r²SCAN predicts that chlorine substituting for oxygen in amorphous InGaZnO4 generated with a cooling rate of 270 K/ps (mean over sites) (remark: a learned potential made the glass; not checked against measurements; some of its traps are shallow in r2SCAN, and may ionise in a larger cell) has a (+/-) CTL below the CBM of -0.61 eV.

scalar-relativistic LDA gives the magnesium–niobium neutral-atom pair in isolation (lowest electronic state found, relative to the separate atoms) (remark: not checked against measurements) an interaction energy at a separation of 0.2 Å of 9217.2 eV, an interaction energy at a separation of 0.25 Å of 5690.8 eV, an interaction energy at a separation of 0.3 Å of 3702.9 eV, an interaction energy at a separation of 0.35 Å of 2536.0 eV, an interaction energy at a separation of 0.4 Å of 1815.8 eV and an interaction energy at a separation of 0.45 Å of 1338.7 eV.

r2SCAN+rVV10 predicts that Mo(C6H6)2/a-HfO2 with 6.7 surface OH groups per nm² (coverage 0.84 per nm², intact) (remark: one small patch, and a learned potential made the glass) has an E_def,surf of 0.05 eV, an adsorbate preparation energy of 0.03 eV, an interaction energy (E_int) of the distorted fragments, adsorbate and surface of -1.23 eV and a non-local van der Waals contribution to the adsorption energy of -0.68 eV.

r²SCAN gives wurtzite Al0.75Sc0.25N doped with 2.08% La on the cation sites (stress-free, one quasi-random Al35Sc12LaN48 cell) (remark: not checked against measurements) an a-axis lattice parameter of 3.237 angstrom and a lattice constant c of 5.046 angstrom.

r²SCAN predicts that interstitially dissolved hydrogen at the asymmetric 70° boundary between (10 -6 -4 1) and (8 -6 -2 -9) facing planes in hcp ruthenium (site ranked 102 of 112 from the most stable by a learned potential, 0.99 solute atoms per nm²) (remark: not checked against measurements) has a segregation energy relative to the most stable bulk Ru site (negative = bound) of 0.39 eV.

PBE0-D3(BJ)//ωB97X-D3(BJ) gives the gas-phase ion-pair formation e⁻ + NbF5(OH2) → NbF4(OH2)⁺ + F⁻ + e⁻ (remark: not checked against measurements) a thermodynamic threshold (T = 0 K) of 9.31 eV.

TASK on r2SCAN geometries gives Si3Ge (space group P-4m2) with 12.5% of the Ge atoms replaced by C (1.5×10²¹ cm⁻³) (ordered alloy, periodic array of neutral dopants, at the undoped r2SCAN lattice, no spin-orbit coupling) (remark: not checked against measurements) a number of mobile carriers per dopant in the bands of the host of 0.00.

r2SCAN-D4/SMD//B3LYP-D4 gives H3O⁺-mediated Si–O bond hydrolysis in Si(OH)2F–OSiH3 (SiO2 cluster model) in aqueous solution (no further explicit waters, etchant at 1 mol/L, associative path) (remark: this method missed its lab check; with so few waters the separated reactants lie too high, so the etchant seems too reactive) an overall free-energy barrier ΔG‡ (25 °C, largest climb from the reactants or any earlier minimum) of 85.2 kJ mol⁻¹ and a decadic logarithm of the Eyring–Polanyi rate per bond in s⁻¹ at 25 °C with etchant at 1 mol dm⁻³ of -2.1.

r2SCAN+rVV10 gives polar orthorhombic (Pca21) Hf0.5Zr0.5O2 with Al on 6.25% of the cation sites, compensating vacancies on 1.56% of the O sites and uncompensated vacancies on 3.12% of the O sites (stress-free, one quasi-random Hf15Zr15Al2O61 cell, lowest unconstrained path found for polarization reversal in 32 formula units) (remark: the saddle is unconfirmed) a volume per cation site (TS) of 32.80 Å^3 and a theoretical band-gap energy (at the transition state) of 1.35 eV.

r2SCAN+rVV10 on rescaled PBEsol geometries gives the step edge parallel to [1-10] between (110) terraces of Cu (Fm-3m) (unreconstructed, one layer high, from the vicinal (9 9 -1) surface with terraces 16.1 Å wide) (remark: this method missed its lab check; not converged with the slab's thickness or the k-mesh) an E_step per period along the step of 16 meV and a step energy per unit length of 6.4 meV/Å.

RPBE//rev-vdW-DF2 predicts that Al(N(CH3)2)3* + Ta(CH3)3Cl2* → Al(N(CH3)2)3Cl* + Ta(CH3)3Cl* on the Al-terminated Al3Ta(110) surface (remark: this method puts whole depositions too far uphill; an adsorbed state has a lower form, perhaps behind a barrier) has a reaction energy relative to isolated adsorbed species, without coadsorbate interactions of -0.52 eV.

ωB97M-V/SMD//B3LYP-D4 predicts that the first transition state in the aqueous cleavage of the Si-Cl bond of Si(OSiH3)(OH)2-Cl (a cluster model of SiO2 with leftover Cl) by acid hydrolysis with H3O⁺ (3 further explicit waters, etchant at 1 mol/L, associative path; at this point: Si-O forms) has a bond order (Wiberg) of the Si–Cl linkage to the departing fragment of 0.74, an intrinsic atomic orbital partial charge on the central silicon atom of 1.77 e, a leaving Cl atom charge (IAO) of -0.44 e and a WBI of the forming Si–O bond of 0.21.

r2SCAN+rVV10 predicts that tetragonal (P42/nmc) HfO2 with N on 1.56% of the anion sites and F on 1.56% of the anion sites (stress-free, Hf32O62NF cell) has an average transverse effective charge Z*_T of Hf of 5.25 e, an average transverse effective charge Z*_T of O of -2.63 e, an average transverse effective charge Z*_T of F of -1.61 e and an average transverse effective charge Z*_T of N of -3.24 e.

rev-vdW-DF2 gives solid Rh(C15H27Si)(C6H10) (C15H27Si has SMILES Cc1c(C)c([Si](C)(C)C(C)(C)C)[c-](C)c1C, C6H10 has SMILES C=C(C)C(=C)C) (molecular crystal, space group P-1, 2 formula units per primitive cell) (remark: this method missed its lab check on differences between like compounds; this functional's sublimation energies depend on the pseudopotentials) an electronic sublimation energy (no vibrational corrections) of 126.2 kJ mol⁻¹, a molar enthalpy of sublimation at T = 298 K, taken as the electronic sublimation energy minus 2RT of 121.2 kJ mol⁻¹, an E_coh (relative to isolated molecules at the in-crystal geometry) of 129.1 kJ mol⁻¹ and a ΔE_relax (isolated molecule, crystal geometry → optimized geometry) of -3.0 kJ mol⁻¹.

transition-state theory on r2SCAN+rVV10 predicts that the reaction [C11H19O2]* + Ru(tmm)(CO)3 → [C11H19O2]Ru(tmm)(CO)2* + CO (Ru(tmm)(CO)3 = tricarbonyl(trimethylenemethane)ruthenium) at a full inhibitor layer of 2,2,6,6-tetramethyl-3,5-heptanedione (enol) (bound by Hthd + OH* → C11H19O2* + H2O; 1.4 per nm²) on amorphous SiO2 with 4.1 OH per nm² (1.45 nm² cell, gas at 10 Pa) (remark: not checked against measurements; an unconfirmed saddle; one patch of a glass that a learned potential made; the reference layer relaxed to a lower form; the slab has a lower form; with estimated vibrations) has a log10 of net reaction events per site per second at 150 °C, disregarding competing reactions of -25.1, a log10 of net reaction events per site per second at 250 °C, disregarding competing reactions of -20.6 and a log10 of net reaction events per site per second at 350 °C, disregarding competing reactions of -17.6.

PBEsol predicts that Si3N4 (P63/m) (β-Si3N4-type structure, in biaxial tension in (11-20), equal strains in the plane, free along its normal) (remark: not checked against measurements; in r2SCAN an instability sets in before the peak; the crystal gives way abruptly) has a theoretical biaxial strength at the first true-stress peak of 45.8 GPa and a biaxial engineering strain at peak stress of 16.2 %.

LAK on r2SCAN geometries predicts that an O atom (bonded to 3 In and 1 Zn; 3.79 Å from the defect) at an O vacancy (charge +2; the missing O was bonded to 1 In, 1 Ga and 1 Zn; nearest metals Zn at 2.1 Å, Ga at 2.4 Å, In at 2.5 Å, In at 3.0 Å and Zn at 3.0 Å) in non-crystalline In–Ga–Zn oxide with [In]:[Ga]:[Zn] = 4:2:3 (remark: such values missed their lab check; a learned potential made the glass) has a ¹⁷O quadrupolar coupling constant C_Q of 3.72 MHz.

r2SCAN on r2SCAN+rVV10 geometries predicts that an unsupported (010) thin film of brookite-phase TiO2 with 5 cation layers (indexed on a 9.2 × 5.4 × 5.1 Å cell, bare) (remark: not checked against measurements; these methods wrongly put other TiO2 phases below rutile) has an energy with the rutile-structured bulk (P42/mnm) taken as zero of 281.5 meV per cation and an E_rel of the parent bulk (ref. bulk rutile, P42/mnm) of -28.7 meV per cation.

LAK on r2SCAN geometries gives a Zn atom (neighbours O at 1.95, 2.00, 2.01 and 2.02 Å; nearest metal Ga at 2.84 Å; 4.79 Å from the defect) at an O vacancy (charge +1; the missing O was bonded to 1 Ga and 2 Zn; nearest metals Ga at 1.7 Å, Zn at 1.9 Å, Zn at 2.3 Å, Zn at 3.3 Å and Zn at 3.6 Å) in amorphous Ga-Zn mixed oxide with a molar Ga-to-Zn ratio of 1:5 (remark: not checked against measurements; a learned potential made the glass; the structure isn't a minimum in HSE06; the isotropic part lacks core polarization; this form is never the stable one in HSE06) a zinc-67 isotropic hyperfine constant of 9.2 MHz, a zinc-67 principal hyperfine parameter A of smallest magnitude of 8.3 MHz, a zinc-67 principal hyperfine parameter A of intermediate magnitude of 8.5 MHz and a ⁶⁷Zn HFC tensor principal value of greatest magnitude of 10.7 MHz.

r2SCAN+rVV10 predicts that the etch step *NH + HF(g) → F (on 1 H) + *NH-H (HF splitting its H-F bond) on OH- and H-covered (10-10) face of GaN (one OH on each topmost gallium, one H on each topmost nitrogen) (0.99 nm² cell) (remark: the path only exchanges a proton, and ends with the molecule whole; charges from the smooth valence density) has a transition-state Bader charge q of the reacting gallium atom of 1.62 e, a transition-state Bader charge q of the reacting nitrogen atom of -1.60 e, a transition-state Bader charge q of the reacting fluorine atom of -0.82 e and a transition-state Bader charge q of the reacting hydrogen atom of 0.79 e.

HSE06-D3(BJ)//r2SCAN+rVV10 predicts that the reaction AlCl2* + F* → Al vacancy + AlFCl2(g) at a top Al atom (originally bonded to 5 F) on α-AlF3(11-20) (1.39 nm² cell) (remark: not checked against measurements; a state may be metastable) has an E_des of the etch product of 3.32 eV.

r2SCAN+rVV10 gives HfO2:Si (polar orthorhombic, Pca2_1) with Si on 3.12% of cation sites and 3.12% of O sites vacant, the vacancies uncompensated (stress-free, one quasi-random Hf31SiO62 cell, single domain, axis 1 the long one and 3 along the polarization as counted from fluorite) (remark: not checked against measurements) an elastic constant C11 of 384 GPa, an elastic constant C22 of 399 GPa, an elastic constant C33 of 379 GPa, an elastic constant C23 of 133 GPa, an elastic constant C13 of 114 GPa and an elastic constant C12 of 150 GPa.

rev-vdW-DF2 gives the reaction MoH2(Cp)* → MoH2* + (Cp)* on Mo(110) a r(Mo···C) of the scissile bond in the transition structure of 3.24 angstrom, a magnitude of the imaginary vibrational wavenumber at the saddle point, slab kept rigid of 43 1/cm, a net QTAIM charge on the adsorbate in the transition state of -1.65 e and a change in forward activation energy on including zero-point energy of -0.15 eV.

r2SCAN+rVV10 predicts that trisilylamine adsorbed on bare Si(100), with buckled dimers (p(2×2)) (coverage 0.85 per nm², intact) (remark: at best metastable, as a reacted form is lower in r2SCAN+rVV10) has an E_def,surf of 0.38 eV, an adsorbate preparation energy of 0.79 eV, an interaction energy (E_int) of the distorted fragments, adsorbate and surface of -2.21 eV and a non-local van der Waals contribution to the adsorption energy of -0.46 eV.

ωB97M-V//ωB97X-D3(BJ) gives gaseous WF5(OEt) (name: ethoxopentafluorotungsten) a W-centred 5d character of the orbital holding the additional electron in the structurally relaxed anion of 66 %, a F-centred 2p character of the orbital holding the additional electron in the structurally relaxed anion of 26 %, a contribution from outside the free atoms' occupied shells to the extra electron's orbital in the optimised anion of 7 % and an rms radius of the anion orbital holding the extra electron after geometry relaxation of 1.3 angstrom.

r2SCAN ΔSCF on r2SCAN+rVV10 geometries predicts that an Al atom (bonded to 3 I) of gaseous aluminium triiodide (AlI3) (isolated molecule) (remark: its lab check passed, but lacked some of these elements) has an aluminum 2p3/2 core-electron binding energy shift (ΔCEBE) from Al bonded to 3 Cl in gaseous AlCl3 of -0.97 eV, an Al 2p3/2 initial-state shift vs. Al bound to 3 Cl in AlCl3(g) of 0.03 eV and an Al 2p3/2 BE shift due to final-state effects, referenced to Al with 3 bonded Cl neighbors in AlCl3 vapor of -1.00 eV.

scalar-relativistic PBE0 predicts that the nitrogen–cesium neutral-atom pair in isolation (lowest electronic state found, classical scattering by the repulsive part of the potential, by centre-of-mass energy) (remark: not checked against measurements) has a diffusion cross section at 100 eV of 3.12 Å², a diffusion cross section at 300 eV of 1.84 Å², a diffusion cross section at 1000 eV of 0.874 Å² and a diffusion cross section at 3000 eV of 0.391 Å².

r²SCAN predicts that a substitutional palladium dopant (Pd_W) in W (Im-3m) has a point-defect relaxation volume from a 216-site supercell calculation of -0.6 Å^3, a d_min(defect–W) of 2.78 angstrom and a Bader charge of the Pd defect atom of -0.77 e.

r2SCAN+rVV10 gives one H2 molecule in amorphous SiO2 with one OH group to six Si (modelled as Si36O75H6) (at one cell's lowest site, centred 2.94 Å from the nearest atom of the undisturbed glass, closest contact H to O 2.71 Å, at rest) (remark: the glass is a bond-switching model) a harmonic vibrational frequency of the guest's highest mode with the glass atoms frozen of 4370 1/cm, a harmonic vibrational frequency of the guest's 2nd highest mode with the glass atoms frozen of 270 1/cm, a 3rd highest harmonic frequency of the guest (host atoms fixed) of 230 1/cm, a rigid-host harmonic frequency ω of guest mode 4 (in descending order of frequency) of 140 1/cm and a rigid-host harmonic frequency ω of guest mode 5 (in descending order of frequency) of 120 1/cm.

ωB97X-D3(BJ) gives gaseous Zn(NHMe)⁻ (singlet, anion of: (methylamido)zinc) a zero-point energy correction of 1.379 eV, a lowest harmonic wavenumber ν̃_min of 31 1/cm and a highest ν_harm of 3526 1/cm.

ωB97M-V/SMD//B3LYP-D4 gives the aqueous reaction of water with the SiGeSn model cluster Si(OH)3-SnH3 that breaks the Si–Sn bond (3 further explicit waters, in pure water, associative path) (remark: this method missed its lab check) an in vacuo electronic energy contribution to the free energy of activation at 25 °C of 72.0 kJ mol⁻¹, a continuum solvation component of the Gibbs free energy barrier at 25 °C of -51.2 kJ mol⁻¹, a ΔZPE‡ at 25 °C of -0.3 kJ mol⁻¹, a thermal correction to ΔH‡ at 25 °C (ZPE not included) of 2.1 kJ mol⁻¹ and a contribution of the entropy of activation to ΔG‡ at 25 °C (−TΔS‡) of 36.4 kJ mol⁻¹.

scalar-relativistic ωB97M-V predicts that the sodium–indium neutral-atom pair in isolation (lowest electronic state found, classical scattering by the repulsive part of the potential, by centre-of-mass energy) (remark: not checked against measurements) has a diffusion cross section at 100 eV of 3.60 Å², a diffusion cross section at 300 eV of 2.15 Å², a diffusion cross section at 1000 eV of 1.05 Å² and a diffusion cross section at 3000 eV of 0.496 Å².